1. HfCu4Zn4 (I4/mmm), Li substituting for Zn, 1 in 12: r2SCAN+SOC (remark: doubtful: it includes the strain energy of another functional's geometry) substitution energy E_sub -0.1 eV